Simulation summary

Formula  Case  Functional  Remark  Quadrupole coupling C_Q of ⁷¹Ga [MHz]
amorphous InGaZnO4 (cooled at 3 K/ps)  Ga atom (bonded to 5 O at 1.83 to 2.23 Å), defect-free, quenched sample 7  HSE06 on r²SCAN geometries  such values missed their lab check; a learned potential made the glass  -23.9